Simulation summary

the (100) Hg2SeTe surface (P-4m2) (11.2-Å-thick slab) was studied in DFT (PBEsol), where its γ_surf equals 0.19 J/m^2. AlGaMgSe2TeS (P1) was studied in hybrid DFT (HSE06), where its crystallographic density Dx equals 3.941 g/cm³, its ⟨dNN⟩ equals 2.385 Å, its length of lattice vector a equals 5.793 Å, its cell parameter along the b axis equals 5.876 Å, its cell parameter along the c axis equals 6.687 Å and its average distance d_avg from Te to the 3 nearest atoms equals 2.668 Å. The neutral Va(Ba) defect (8-fold site) in barium orthothiosilicate (P21/m) (28-atom host supercell) was studied in DFT (r2SCAN) (remark: doubtful), where its total magnetization of the cell equals 2 μB. BaSr3S4 (P63/mmc) was studied in hybrid DFT (HSE06), where its volume per atom equals 28.8 Å³ per atom.